Formula & Case & Method & Remark & Result \\
\hline
polar Pca2₁ phase of ZrO2 with 3.12 cat.% Sr and compensating vacancies on 1.56% of O sites & in-plane cell vectors of the polar phase's (001) plane scaled by 0% biaxial strain, own orientation of lowest energy, one special quasi-random Zr31SrO63 cell & r2SCAN+rVV10 & not checked against measurements & theoretical band gap (counting any defect levels) 3.96 eV \\
aqueous-phase reaction of HF and H3O⁺ with the Si cluster model SiH(SiH3)2-SiH3 that breaks the Si–Si bond & 1 M pre-complexed etchant, +3 explicit H2O, associative route & LC-ωPBE-D3(BJ)/SMD//B3LYP-D4 & this method missed its lab check; the change with temperature is unreliable & log10(k_Eyring/s⁻¹) per bond at 80 °C with 1 mol/L pre-associated etchant -12.6 \\
gas-phase dissociative electron attachment e⁻ + Ta(NtBu)(NMe2) → Ta(NMe2)⁻ + NtBu & - & PBE0-D3(BJ)//ωB97X-D3(BJ) & not checked against measurements & E_th (thermochemical, 0 K) 5.53 eV \\
CNH* → CN* + H* on Ru(10-11) & - & optB88-vdW//rev-vdW-DF2 & not checked against measurements & reaction energy at infinite separation of the adsorbed species -0.28 eV \\